DFT results

Within r2SCAN meta-GGA, an interstitial nitrogen atom paired with a substitutional sulfur atom on the molybdenum site in Mo [Im-3m, #229] (supercell: 108 sites, separation: 3.66 Å, shared host neighbors: none, Mo neighbors of N: 4) is found to have a change in relaxation volume upon pair formation of 0.5 Å3, a maximum displacement d_max of the host atoms of 0.38 Å, a N Bader charge of -1.51 e, a d_min(N-Mo) of 1.93 Å, a S Bader charge of -1.03 e and a d_min(S-Mo) of 2.52 Å.